First-principles data

| compound | case | theory | remark | result |
|---|---|---|---|---|
| octafluorocyclobutane adsorbed on GaN(0001), with NH2 on three in four of the top Ga atoms and NH3 on the rest | coverage 0.95 per nm², intact | r²SCAN+rVV10 | not checked against measurements; the slab has an unscreened polarization field | E_ads (negative for stable adsorption) -0.40 eV |
| NiCl2 on a NiSi(010) surface terminated by both Ni and Si atoms (indexed with b < a < c) | - | r²SCAN+rVV10//rev-vdW-DF2 | the same calculation in rev-vdW-DF2 missed its lab check; some starts fell apart, so it may be short-lived | adsorption energy (negative values indicate binding) -3.72 eV; formation energy E_f with respect to solid nickel and gaseous HCl and H2 -2.65 eV |